Calculated properties

crystal & space group & method & calculated band gap [eV] & measured \\
\hline
TlSbS2 & C2/c & HSE06 & 1.56 & TlSbS2 (P-1): band gap = 1.67 eV (direct) \\
CuTlI$_{2}$ & I4/mcm & HSE06 & 1.50 & - \\
hafnium(IV) sulfide & I4/m & r²SCAN & 1.56 & HfS2 (P-3m1): band gap = 1.96 eV (n-type) \\
Ge4Se3I2 & P-3m1 & G0W0 with spin-orbit coupling & 0.86 & - \\